Simulation summary

r2SCAN+rVV10 run on Ba3AsI2 (C2/m) finished: ΔHf = -1.7 eV/atom
r2SCAN run on SrCa6Ir (C2/c) finished: ΔHf = -0.2 eV/atom
r2SCAN+rVV10 run on BaLaCl5 (C2/c) finished: ΔHf = -2.9 eV/atom
r2SCAN run on Au6In3Al (P2_1/m) finished: ΔHf = -0.2 eV/atom
r2SCAN run on Zr2V4Fe3C3 (C2/c) finished: ΔHf = -0.5 eV/atom
r2SCAN run on Mn3NiPt4 (Cmmm) finished: ΔHf = -0.6 eV/atom
r2SCAN run on Pd8Ge2Bi (C2/m) finished: ΔHf = -0.4 eV/atom
r2SCAN+rVV10 run on Cs2NaCl3 (Cmcm) finished: ΔHf = -2.2 eV/atom
r2SCAN run on YSc2Pt2In3 (Amm2) finished: ΔHf = -1.0 eV/atom
r2SCAN+U+rVV10 run on Tl5CrBr8 (Cmmm) finished: ΔHf = -0.9 eV/atom
r2SCAN run on Sc6CSe5 (C2/m) finished: ΔHf = -1.7 eV/atom
r2SCAN run on ZrNbGa6 (P4/mmm) finished: ΔHf = -0.4 eV/atom
r2SCAN+U run on Na2CoGaO4 (R-3m) finished: ΔHf = -1.8 eV/atom
r2SCAN run on NiPdPtGa (F-43m) finished: ΔHf = -0.4 eV/atom
r2SCAN+U+rVV10 run on LiNi3Cl8 (C2/m) finished: ΔHf = -1.1 eV/atom
r2SCAN run on KLaP4O12 (P21) finished: ΔHf = -2.7 eV/atom
r2SCAN+rVV10 run on BaAg8Se6 (R-3) finished: ΔHf = -0.3 eV/atom
r2SCAN run on BaMg2Pd (Cmcm) finished: ΔHf = -0.4 eV/atom
r2SCAN run on CaPdUO6 (P-31c) finished: ΔHf = -2.4 eV/atom
r2SCAN run on La2GdV2N6 (I4/mmm) finished: ΔHf = -1.5 eV/atom
r2SCAN run on LaPdIn6 (P4/mmm) finished: ΔHf = -0.5 eV/atom
r2SCAN run on Sr5Zn2Bi (I4/mcm) finished: ΔHf = -0.4 eV/atom
r2SCAN run on Co3Sn4 (R-3m) finished: ΔHf = 0.1 eV/atom
r2SCAN+U run on Yb2PdWO6 (C2/m) finished: ΔHf = -2.5 eV/atom